## Cs2GeBr6 (Fm-3m), neutral Br-on-Ge antisite, 36-atom cell, from the pure elements
r2SCAN results
ΔE_f: 4.36 eV

## MgBi2Te4 (R-3m), neutral Te-on-Bi antisite, 28-atom cell, from the pure elements
mBEEF results
remark: doubtful: it includes the strain energy of another functional's geometry
ΔE_f: 1.41 eV

## hexagonal Zr2Ti3Al (P-62c, hexagonal), neutral Ti_Zr, 36-atom cell, chemical potentials of the pure elements
SCAN+rVV10 results
remark: doubtful: it includes the strain energy of another functional's geometry
ΔE_f: 0.17 eV

## orthorhombic Nb13Rh3 (Amm2, orthorhombic), neutral v_Nb (site 5 of 7), Nb-rich environment, 32 atoms per supercell
MACE-MPA-0 (machine-learned potential) results
ΔE_f: 3.05 eV

## tetragonal Ti5CN4 (I4/mmm, tetragonal), neutral v_Ti (next to 4 C and 2 N), 50-atom cell, chemical potentials of the pure elements
r2SCAN results
ΔE_f: 5.63 eV

## Ta6NbVC4 (P3m1), neutral V interstitial, 48-atom cell, from the pure elements
MACE-MPA-0+D3(BJ) (machine-learned potential) results
ΔE_f: 3.30 eV

## orthorhombic CsCuSe4 (P2_12_12_1, orthorhombic), neutral Ar_i, 48-atom cell, chemical potentials of the pure elements
HSE06 results
remark: doubtful: it includes the strain energy of another functional's geometry
ΔE_f: 1.31 eV

## tetragonal ScGeNbO6 (P4_2nm, tetragonal), neutral Ge_Nb, 36-atom cell, chemical potentials of the pure elements
r2SCAN+D3(BJ)-ATM results
ΔE_f: 6.14 eV

## AgCu19 (P-1), neutral Cu vacancy (site 3 of 10), 40-atom cell, Ag-rich
PBEsol results
ΔE_f: 1.30 eV

## monoclinic In2AlP3 (Pm, monoclinic), neutral P_i, 24-atom cell, chemical potentials of the pure elements
LDA results
remark: doubtful: it includes the strain energy of another functional's geometry
ΔE_f: 2.55 eV

## In6P2AsSb3 (Pmm2), neutral In vacancy (site 1 of 6), 24-atom cell, from the pure elements
MACE-MPA-0 (machine-learned potential) results
ΔE_f: 3.49 eV

## orthorhombic Ta6Mo5Co (Immm, orthorhombic), neutral C_i, 24-atom cell, chemical potentials of the pure elements
SevenNet-l3i5 (machine-learned potential) results
ΔE_f: -0.26 eV